{"formula": "non-crystalline Ga-Zn oxide of metal composition Ga:Zn = 2:1", "case": "Ga atom (neighbours O at 1.87, 1.92, 1.96 and 2.08 Å; H at 1.61 Å; nearest metal Zn at 2.86 Å; 1.61 Å from the defect) at an O vacancy with one H 2.5 Å away (charge -1; as H on metal; the missing O was bonded to 2 Ga and 2 Zn; the metals nearest to the vacant site are Zn at 1.6 Å, Ga at 2.1 Å, Ga at 2.2 Å, Zn at 2.4 Å and Ga at 3.6 Å)", "xc": "LAK on r2SCAN geometries", "remark": "such values missed their lab check; a learned potential made the glass; metals trap two of the electrons", "C_Q(⁷¹Ga) [MHz]": -21.7, "asymmetry parameter of the nuclear quadrupole interaction": 0.76}